At the DFT-r2SCAN level, Rh₂ZrY [Amm2] shows a bulk modulus of 128 GPa.
According to r2SCAN+rVV10, the (001) surface of CsHf6Si6Sb4Te2 [I4/mmm] has a surface energy of 0.3 J/m².
According to r2SCAN+rVV10, HgCdP4 [Pc] has a bulk modulus of 66 GPa.
At the DFT-r2SCAN level, Mn2ThU7N16 [Amm2] shows a density of 11.53 g/cm³, an energy above competing phases of 40 meV/atom and a cohesive energy of 6.36 eV/atom.
At the r2SCAN+U ΔSCF, scaled to measurement level, AlSrLiN₂ [P2₁/c] shows an estimated energy of Ce³⁺'s lowest 4f-5d absorption of 2.04 eV.
According to revTPSS, ZnNiAs [F4̄3m] has a density of 7.55 g/cm³ and a states at Fermi level of 0.39 per eV per atom.
According to DFT-r2SCAN, WO₃ [P3̄] has a shear modulus of 50 GPa and a Young's modulus of 132 GPa.
At the DFT-r2SCAN level, a neutral vacancy on the magnesium sublattice in In₂MgSiAs₄ [I4̄2m] shows a change of the net moment by a vacancy of 1.56 μB.
According to DFT-r2SCAN, a neutral Zr vacancy in Zr8Co7Bi8 [F-43m] (Zr-rich) has a defect formation energy of 0.5 eV.
At the r2SCAN+rVV10 level, NpB6O12 [R-3] shows a bulk modulus of 51 GPa.
At the DFT-r2SCAN level, CrIr3 [Pm-3m] shows a bulk modulus of 315 GPa.
At the PBEsol, at the ground state's structure level, GdSiO3 [P21/c] shows an estimated depth of Ce³⁺'s 5d level below the conduction band of 0.88 eV.
At the DFT-r2SCAN level, CoCeSi₂ [Cmcm] shows a mean energy of a set of vacancies of 2.03 eV.
According to r2SCAN+U, Au2TiWO6 [C2] has a density of 8.08 g/cm³.
According to r2SCAN+rVV10, Hf₃In₃CuNa₂S₁₂ [P1̄] has a density of 5.01 g/cm³, an energy above competing phases of 38 meV/atom and a cohesive energy of 4.68 eV/atom.
At the r2SCAN+rVV10 level, the (310) surface of Si2BC2P [Cmc21] shows an ionization potential of 5.3 eV.
According to r2SCAN+rVV10, TiTl₂O₅ [C2/c] has a density of 8.76 g/cm³, an energy above competing phases of 93 meV/atom and a cohesive energy of 4.70 eV/atom.
According to the study of a defect (r2SCAN, against HSE06's band edges), chromium on the magnesium site in ZnMg₂SeS₂ [Cmc2₁] has a defect's formation energy in mid-gap, under the growth that favours it of 0.82 eV.
According to r2SCAN+rVV10, K3CaY3Sc6Ni6Bi8Se3 [P3m1] has an energy of formation of -1.0 eV per atom.
According to DFT-r2SCAN, V₆LuS₈ [P2/c] has an energy of formation of -1.5 eV per atom.
According to DFT-r2SCAN, RhEr₂K₃S₆ [C2/m] (remark: 4f moments left out) has a net moment of 0.0 μB per atom.
According to DFT-r2SCAN, GaRhMo₆ [Pm3̄] has a bulk modulus of 260 GPa.
At the r2SCAN+rVV10 level, CH₃NH₃TlGe₂Cl₆ [P1] shows a bulk modulus of 12 GPa.
At the r2SCAN+U level, TiCuO₃ [Imm2] shows a largest atomic moment of 0.69 μB, a magnetisation of 0.00 T and a lead of parallel spins over the best other order of -1 meV per magnetic atom.
At the r2SCAN+rVV10 level, Ta2Se5 [P21/m] shows a calculated band gap of 0.0 eV.
At the HSEsol level, Cs14TlAg7In6Cl42 [R-3] shows an energy of formation of -1.5 eV per atom.
At the DFT-r2SCAN level, a (110) slab of AlZnIrCo [F4̄3m] (remark: on (110), with the saddle 0.14 eV below the gas) shows a barrier to splitting gaseous H2O in r2SCAN of 0.00 eV.
According to DFT-r2SCAN, Ti₄Hf₈ScMg₃N₁₆ [I4/mmm] has a largest atomic moment of 0.33 μB, a magnetisation of 0.00 T, a size of the spin polarisation at Fermi level of 0.00 % and a lead of parallel spins over the best other order of -9 meV per magnetic atom.
At the RPBE level, a (110) slab of CrAlFeO₄ [Imma] (remark: on (110), C next to Cr, O to Fe) shows an energy of CO2's fragments side by side in RPBE of 0.93 eV.
At the DFT-r2SCAN level, a (011̄8) slab of Sn₂Cu₂Ir₃Hf₃Sc₂Sb₃ [R3m] (remark: may be polar) shows a surface energy of 1.8 J/m².
At the r2SCAN+rVV10 level, a (0001) slab of TlAsO₃ [R3̄] shows a semilocal ionisation energy of 4.94 eV and a semilocal electron affinity of 2.36 eV.
According to DFT-r2SCAN, Pt7Zn [Fm-3m] has an energy of formation of -0.2 eV per atom.